amorphous Ga2O3, Ga atom (neighbours O at 1.89, 1.92, 1.93 and 2.17 Å; H at 1.59 Å; nearest metal Ga at 2.93 Å; 1.59 Å from the defect) at an O vacancy holding one H (charge -1; as H on metal; the missing O was bonded to 3 Ga; nearest metals Ga at 1.4 Å, Ga at 1.5 Å, Ga at 2.6 Å, Ga at 2.8 Å and Ga at 3.4 Å) by LAK ΔSCF on r2SCAN geometries (remark: not checked against measurements; a learned potential made the glass; the structure isn't a minimum in HSE06; metals trap two of the electrons; without the cell's charged background, about 0.2 eV higher per unit of positive charge) → core-level Ga 2p binding-energy shift (relative to its element's mean in the defect-free film) -0.25 eV
a-InGaO (In:Ga = 1:5), Ga atom (neighbours O at 1.93, 1.97, 1.98 and 2.00 Å; H at 1.62 Å; nearest metal Ga at 2.99 Å; 1.62 Å from the defect) at an O vacancy with one H 3.2 Å away (charge -1; as H on metal; the missing O was bonded to 3 Ga; the metals nearest to the vacant site are Ga at 1.6 Å, In at 1.8 Å, Ga at 2.1 Å, Ga at 3.1 Å and Ga at 3.4 Å) by HSE06 ΔSCF on r2SCAN geometries (remark: not checked against measurements; a learned potential made the glass; metals trap two of the electrons, and in HSE06 such forms are almost never as stable as charge +1; without the cell's charged background, about 0.2 eV higher per unit of positive charge) → core-level Ga 2p binding-energy shift (relative to its element's mean in the defect-free film) 0.13 eV
amorphous SiO2 on (-201) β-Ga2O3, Ga atom (bonded to 1 H at 1.60 Å and 3 O at 1.81 to 1.88 Å; bonded to the added H; 0.6 Å into the β-Ga2O3 from the interface) at interstitial H (charge -1; 1.1 Å into the β-Ga2O3 from the interface) in a stack by PBEsol ΔSCF on HSE06 geometries (remark: atoms' shifts narrowly missed their lab check; one small model of the interface; includes a wider rearrangement of the stack; a lower structure may be missing) → core-level Ga 2p binding-energy shift (relative to the same atom without the defect) -0.90 eV, initial-state part of the Ga 2p shift (relative to the same atom without the defect) -0.72 eV, final-state (screening) part of the Ga 2p shift (relative to the same atom without the defect) -0.18 eV
SiO2 on GaN(1-100), Ga atom (bonded to 3 N at 1.98 to 2.03 Å and 1 Ga at 2.62 Å; 1.8 Å from the defect's centre; 3.8 Å into the GaN from the interface) at an N vacancy (charge -1; 4.4 Å into the GaN from the interface) in a stack by HSE06 ΔSCF (remark: atoms' shifts narrowly missed their lab check; one small model of the interface) → core-level Ga 2p binding-energy shift (relative to the same atom without the defect) -0.97 eV